Simulation summary

compound & system & functional & remark & result \\
\hline
amorphous form of Ga$_{2}$O$_{3}$ & O atom (bonded to 3 Ga; 3.32 Å from the defect) at an O vacancy (charge +2; the missing O was bonded to 3 Ga; nearest metals Ga at 1.9 Å, Ga at 2.1 Å, Ga at 2.3 Å, Ga at 3.0 Å and Ga at 3.1 Å) & DFT (r2SCAN) & such values missed their lab check; a learned potential made the glass; includes a lasting rearrangement of the glass & ¹⁷O QCC (C_Q) 4.63 MHz; electric field gradient asymmetry parameter 0.64 \\
the gas-phase dissociation HSCH2CH2SH → HSCHCH2SH + H & parent molecule: 1,2-ethanedithiol & ωB97M-V//ωB97X-D3(BJ) & not checked against measurements & bond dissociation energy at 0 K 3.93 eV \\
ZrO$_{2}$:Ba (3.12 cat%) in the monoclinic P21/c phase with compensating V_O on 1.56% of sites & ε$_{xx}$ = ε$_{yy}$ = +1% referred to the polar phase's (001) plane, this phase's own lowest-energy orientation, one SQS realization, Zr$_{31}$BaO$_{63}$ & DFT (PBEsol) & not checked against measurements & mean strain-clamped static permittivity, electronic plus ionic 21.9; clamped out-of-plane static dielectric constant with the long axis normal to the film and the 2-fold axis in-plane 18.2; mean high-frequency relative permittivity 5.31; lowest principal static κ at fixed strain 17.8; intermediate principal static dielectric constant (strain-clamped) 23.9; greatest principal value of the static relative permittivity tensor at zero strain change 24.0 \\
Ir(111) with a quarter monolayer of O adsorbed at fcc hollows in a (2×2) pattern & N atom (bonded to 3 H, and to Ir of the surface) of intact adsorbed NH3, at a coverage of 0.98/nm² & RPBE ΔSCF on r²SCAN+rVV10 geometries & not checked against measurements & N 1s chemical shift from nitrogen bonded to 3 H in the free NH$_{3}$ molecule, vacuum-referenced by adding the adsorbate-free surface's work function 0.21 eV \\